First-principles data

Compound & Space group & Theory & Result \\
\hline
LiTl3S2 & C2/m & r2SCAN+rVV10 & avg. Bader charge (Li) 0.88 e; avg. Bader charge (Tl) 0.48 e; avg. Bader charge (S) -1.15 e \\
RbMnPaSe₄ & P2₁/m, no. 11 & r2SCAN+rVV10 & avg. Bader charge (Rb) 0.83 e; avg. Bader charge (Mn) 1.04 e; avg. Bader charge (Pa) 2.16 e; avg. Bader charge (Se) -1.01 e \\